Compound  Space group  Case  Method  Result
Ti$_5$BSb$_3$  P6$_3$/mcm, no. 193  (11$\bar{2}$0) facet  DFT-r2SCAN  vacuum work function 4.32 eV
ScNb$_2$B$_6$  P6/mmm, no. 191  (10$\bar{1}$3) facet  DFT-r2SCAN  surface energy γ 2.51 J/m²